Simulation summary

Compound, Space group, Case, Theory, Remark, Formation energy [eV]
cubic HfVF6, "Fm-3m, #225", "v_F^× center, 32-site supercell, all Δμ = 0 relative to the elemental phases", PBEsol, -, 6.33
tetragonal ZrVPt6, "P4/mmm, #123", "v_V^× center, 32-site supercell, all Δμ = 0 relative to the elemental phases", r2SCAN+D3(BJ), -, 2.16
Si3C2Ge, C222, "neutral Si vacancy (next to 3 C and 1 Ge), 24-atom cell, from the pure elements", PET-MAD-S 1.6 (machine-learned potential), doubtful: a label or description may not fit the structure that was computed, 1.48
tetragonal Ba2Au4Zn3Ga, "P-4m2, #115", "H_i^× center, 30-site supercell, all Δμ = 0 relative to the elemental phases", HSE06, doubtful: it includes the strain energy of another functional's geometry, 0.16
monoclinic Ti3W5, "C2/m, #12", "V_W^× center (next to 2 Ti and 6 W), W-rich limit, 24-atom supercell", PET-MAD-S 1.6 (machine-learned potential), -, 3.66
tetragonal CsRu2As2, "I4/mmm, #139", "O_i^× center, 25-site supercell, all Δμ = 0 relative to the elemental phases", N12, doubtful: it includes the strain energy of another functional's geometry, -2.22
Y2Pt2Bi, P4/mbm, "neutral Y vacancy, 30-atom cell, from the pure elements", r2SCAN+SOC, doubtful: it includes the strain energy of another functional's geometry, 4.13
rhombohedral CdZn6Se3Te4, "R3m, #160", "V_Te^× center (site 4 of 4), 42-site supercell, all Δμ = 0 relative to the elemental phases", LDA, doubtful: it includes the strain energy of another functional's geometry, 3.35